[r²SCAN] scheelite-type barium tungsten oxide(001) surface, slab thickness = 9.4 Å: electron affinity = 2.26 eV